Simulation summary

SrLaAsS (No. 160), neutral lanthanum vacancy defect (VLa), 28-atom simulation cell
functional: PBEsol
net spin moment of the cell: 1 μB
largest spin moment on one atom: 0.096 μB

AcRhH<sub>6</sub> (No. 166), nickel substituting for rhodium (NiRh), 1 of 4 replaced
functional: PBEsol
remark: doubtful
net spin moment of the cell: 0.436 μB
largest spin moment on one atom: 0.113 μB

orthorhombic Ba<sub>2</sub>SiO<sub>4</sub>, indium substituting for silicon (InSi), 1 of 4 replaced
functional: r2SCAN+rVV10
net spin moment of the cell: 1 μB
largest spin moment on one atom: 0.422 μB

Ca<sub>2</sub>NI (No. 194), lanthanum substituting for calcium (LaCa), 1 of 16 replaced
functional: r2SCAN
remark: doubtful
net spin moment of the cell: 0.333 μB
largest spin moment on one atom: 0.029 μB

zircon-type ZrSiO<sub>4</sub>, carbon substituting for oxygen (CO), 1 of 24 replaced
functional: PBEsol
net spin moment of the cell: 2 μB
largest spin moment on one atom: 0.858 μB

Ti<sub>2</sub>CrPt<sub>9</sub> (No. 123), tungsten substituting for chromium (WCr), 1 of 4 replaced
functional: PBEsol
remark: doubtful
net spin moment of the cell: 11.16 μB

CoPd<sub>9</sub>Cu<sub>2</sub> (No. 123), neutral hydrogen interstitial (H<sub>i</sub>), 48-atom simulation cell
functional: N12
remark: not the ground state; doubtful
net spin moment of the cell: 12.11 μB

Al<sub>7</sub>P<sub>2</sub>As<sub>3</sub>Sb<sub>2</sub> (No. 160), neutral arsenic vacancy defect (VAs) (site 3 of 3), 56-atom simulation cell
functional: r2SCAN+D3(BJ)-ATM
remark: doubtful: the moment doesn't fit the electron count, so bands are partly filled on this k-mesh
net spin moment of the cell: 0.702 μB
largest spin moment on one atom: 0.066 μB

LaPtSbO<sub>6</sub> (No. 149), neutral platinum vacancy defect (VPt), 54-atom simulation cell
functional: PBEsol
net spin moment of the cell: 4 μB
largest spin moment on one atom: 0.331 μB

orthorhombic ZnSiN2 (Pna21), Nb substituting for Si, 1 in 8
functional: optB88-vdW
net spin moment of the cell: 1 μB
largest spin moment on one atom: 0.700 μB

CaCdC2O6 (R-3), Ag substituting for Ca, 1 in 4
functional: PBEsol
net spin moment of the cell: 1 μB
largest spin moment on one atom: 0.369 μB

BaMg<sub>2</sub>FeH<sub>8</sub> (No. 164), neutral hydrogen vacancy defect (VH) (1-fold site), 36-atom simulation cell
functional: PBEsol+SOC
net spin moment of the cell: 0.999 μB
largest spin moment on one atom: 0.546 μB
largest orbital moment on one atom, in size: 0.023 μB

Ag2BeSe4Si (I-4), Co dopant on an Ag site (Co_Ag) (site 1 of 2), substitution level 1/10
functional: r2SCAN+rVV10
net spin moment of the cell: 2 μB
largest spin moment on one atom: 1.901 μB

LiNbO2 (P63/mmc), Ir substituting for Li, 5.56% Ir
functional: r2SCAN
net spin moment of the cell: 2 μB
largest spin moment on one atom: 1.398 μB

HfSeH<sub>2</sub> (No. 160), neutral hydrogen vacancy defect (VH) (site 2 of 2), 32-atom simulation cell
functional: r2SCAN
remark: doubtful: the moment doesn't fit the electron count, so bands are partly filled on this k-mesh
net spin moment of the cell: 0.778 μB
largest spin moment on one atom: 0.055 μB

Co<sub>3</sub>Cu<sub>2</sub> (No. 8), neutral nitrogen interstitial (N<sub>i</sub>), 30-atom simulation cell
functional: r2SCAN
remark: doubtful
net spin moment of the cell: 32.1 μB

Cu2ZnSiS4 (Pmn21), Pb substituting for Cu, 1 in 8
functional: AK13
net spin moment of the cell: 0.997 μB
largest spin moment on one atom: 0.253 μB

Rb2AgCrCl6 (P1)
functional: HISS
net spin moment of the cell: 9 μB
largest spin moment on one atom: 2.915 μB

LiFeTi<sub>2</sub>O<sub>6</sub> (No. 146), neutral lithium-on-titanium antisite (LiTi) (6-fold site), 40-atom simulation cell
functional: OFR2
remark: not the ground state
net spin moment of the cell: 17 μB
largest spin moment on one atom: 3.701 μB

CdZn<sub>2</sub>S<sub>3</sub> (No. 8), indium substituting for cadmium (InCd) (site 2 of 2), 1 of 6 replaced
functional: r2SCAN+D3(BJ)-ATM
remark: doubtful: the moment doesn't fit the electron count, so bands are partly filled on this k-mesh
net spin moment of the cell: 0.750 μB
largest spin moment on one atom: 0.178 μB

MgZnS<sub>2</sub> (No. 115), neutral zinc vacancy defect (VZn), biaxially strained by +1.5% in the (001) plane, cell of 32 atoms
functional: PBEsol
remark: doubtful: the moment doesn't fit the electron count, so bands are partly filled on this k-mesh
net spin moment of the cell: 1.888 μB
largest spin moment on one atom: 0.176 μB

stannite Cu2CdSnSe4 (I-42m), W substituting for Sn, 1 in 4
functional: PBEsol
remark: doubtful: the moment doesn't fit the electron count, so bands are partly filled on this k-mesh
net spin moment of the cell: 0.518 μB
largest spin moment on one atom: 0.320 μB

orthorhombic Sb<sub>2</sub>S<sub>3</sub>, rhenium substituting for antimony (ReSb) (5-fold site), 1 of 16 replaced
functional: v2-sregTM
net spin moment of the cell: 2.025 μB
largest spin moment on one atom: 1.353 μB

pyrite-type PtP<sub>2</sub> (No. 205), neutral phosphorus vacancy defect (VP), 24-atom simulation cell
functional: PBEsol
remark: doubtful: the moment doesn't fit the electron count, so bands are partly filled on this k-mesh
net spin moment of the cell: 0.726 μB
largest spin moment on one atom: 0.111 μB